| Crystal | Space group | System | Functional | Remark | Result |
|---|---|---|---|---|---|
| aqueous [TeOF3(OH)2]⁻ | - | octahedral, singlet | ωB97M-V/SMD//B3LYP-D4 with 12 explicit outer waters | - | sum of IAO charges on the outer-shell water molecules -0.08 e |
| cubic Cu (copper) | Fm-3m, #225 | Zr_Cu + C_i defect complex, supercell of 108 sites, pair distance 4.10 Å, 1 shared host neighbour, C with 6 neighbouring Cu | RPBE on rescaled r2SCAN geometries | not checked against measurements | binding energy (positive for attraction) 0.011 eV |
| cubic Al (aluminum) | Fm-3m, #225 | hop of a single Mn impurity into an adjacent Al vacancy, hop length 2.83 Å, hop vector (0, 0.5, 0.5) in units of the lattice vectors a, b, c | PBEsol + a wind-force scattering model | the same calculation in r2SCAN missed its lab check; the functionals differ widely | K (= Z*w·ρ, j ∥ jump direction, negative along the electron flow) -375 μΩ-cm |
| Σ5 (310)[001] symmetric tilt grain boundary in β-Sn | - | - | r2SCAN meta-GGA | not checked against measurements; r2SCAN puts another bulk phase lower; a lower structure may exist; may depend on the cell's size; the boundary is a wide layer | work of separation relative to the crystal's relaxed free surfaces 0.73 J m-2 |
| 4H-SiC | P63mc | Ru on Si's site, on the 2b site with 4 C neighbours at a mean 1.89 Å | DD-RSH-CAM | - | d_min(Ru–C), q = +2 1.93 Å; Ru dopant offset from the lattice site at q = +2 0.01 Å; d_min(Ru–C), q = +1 1.94 Å; Ru dopant offset from the lattice site at q = +1 0.02 Å; d_min(Ru–C), q = 0 1.97 Å; Ru dopant offset from the lattice site at q = 0 0.01 Å |
| monoclinic HfO2 (hafnium oxide) | P2_1/c, #14 | cleavage along the (010) plane, baddeleyite form, cell edges a < b < c, 100° between a and c, bulk layer spacing 0.08 Å at the cut, each face ending in oxygen | HSE06 on r2SCAN geometries | not checked against measurements; may depend on the slab's thickness; the slab may have begun to change phase, so it may depend on the thickness | relaxed work of separation W_sep in the 1×1 surface cell (both surfaces combined) 3.09 J m-2 |
| splitting of chemisorbed CHC into adsorbed C2 and a hydrogen adatom on Si-terminated NbSi2(10-12) | - | - | harmonic transition-state theory on RPBE//rev-vdW-DF2 | - | lg(k_fwd/s⁻¹) at 200 °C -3.3; lg(k_fwd/s⁻¹) at 300 °C -0.4; lg(k_fwd/s⁻¹) at 400 °C 1.7; lg(k_rev/s⁻¹) at 300 °C, site-normalised, unit coverages 4.9 |
| O_i defect in amorphous In-Zn oxide, cation ratio In:Zn = 1:1 | - | at a site where it rests at charge 0 as a peroxide ion, with O bonded to Zn at 2.04 Å, In at 2.19 Å, In at 2.21 Å, and O bonded to Zn at 2.16 Å, In at 2.23 Å | r2SCAN meta-GGA | a learned potential made the glass; not checked against measurements, and a related check on crystals missed; the RPA puts such levels lower in energy; one site in one model; in a larger cell the conduction band may take its electrons | charge-state transition level (2-/0) under the CBM 0.47 eV |
| solution-phase Si–Cl scission by HF (halogen-etched silicon model cluster SiH(SiH3)2–Cl, water as solvent) | - | 3 additional explicit H₂O, etchant at 1 mol L⁻¹, associative reaction path | DLPNO-CCSD(T)/CBS//B3LYP-D4 plus ωB97M-V/SMD solvation | this method missed its lab check | G(reactant complex) − G(separated reactants) at 25 °C 31.9 kJ mol⁻¹; Gibbs free energy of the first transition state (Si-F bond formation and 2 H transfers) relative to the separated reactants at 25 °C 44.2 kJ mol⁻¹; Gibbs free energy of the intermediate (adduct) relative to the separated reactants at 25 °C 16.0 kJ mol⁻¹; ΔG of the product complex vs. separated reactants (25 °C) 4.6 kJ mol⁻¹ |
| electron-induced dipolar dissociation of gaseous GaCl(NH2)2 into Cl⁻ and Ga(NH2)2⁺ | - | - | B2GP-PLYP-D3(BJ)//ωB97X-D3(BJ) | not checked against measurements | thermochemical threshold at 0 K 7.63 eV |
| gas-phase dissociative electron attachment e⁻ + Zr(NMe2)3 → Zr(NMe2)2 + NMe2⁻ | - | - | r2SCAN-D4//ωB97X-D3(BJ) | not checked against measurements; a ground state's spin is unsure | thermochemical threshold at 0 K 3.31 eV |
| polar Pca2₁ phase of Hf0.5Zr0.5O2 with 3.12 cat.% Ge | - | zero stress, one Zr16Hf15GeO64 special quasirandom structure (SQS) | r2SCAN+rVV10 | - | volume/cation 33.46 Å^3; average polar distortion amplitude per anion, measured from the fluorite positions 0.268 Å |